DFT results

formula; symmetry; functional; result
Mn1 Nb1 S4; C2/m, No. 12; r²SCAN+rVV10; "average QTAIM atomic volume of Mn 9.4 Å^3; average QTAIM atomic volume of Nb 11.9 Å^3; average QTAIM atomic volume of S 23.8 Å^3"
Ag12 Ca5 Zn2; C2/m, No. 12; r²SCAN; "average QTAIM atomic volume of Ca 14.7 Å^3; average QTAIM atomic volume of Ag 24.8 Å^3; average QTAIM atomic volume of Zn 16.5 Å^3"
Nb2 O6 Ta1; P4_2/mnm, No. 136; r²SCAN; "average QTAIM atomic volume of Ta 9.1 Å^3; average QTAIM atomic volume of Nb 10.7 Å^3; average QTAIM atomic volume of O 12.7 Å^3"
La2 Rh4 Zn3; Cmce, No. 64; r²SCAN; "average QTAIM atomic volume of La 20.2 Å^3; average QTAIM atomic volume of Rh 19.7 Å^3; average QTAIM atomic volume of Zn 13.9 Å^3"